First-principles data

At the HSE06 at r2SCAN's lattice level, the (C_i–H_i) defect complex in diamond cubic Si in Fd-3m (charge +1, Cs symmetry, local vibrational mode: the 3rd highest of 7, a bend or wag of H across its bond to C) shows a harmonic wavenumber (64-site cell, one k-point) of 978 cm-1.
At the r2SCAN+rVV10 level, a gain peak (mostly the antisymmetric deformation of CH3 bonded to Si) in the infrared difference spectrum (after less before, reacting groups only, field normal to the surface, 20 cm-1 line width) of the step N-H* + SiMe3(NMe2) → N-SiMe3* + HNMe2 on α-cristobalite SiO2(101) with 4.9 NH2 per nm² (1.6 nm² cell) (remark: such values missed their lab check in r2SCAN+rVV10; one of several forms of this termination; the product may have lower forms) shows a harmonic wavenumber of 1454 cm-1.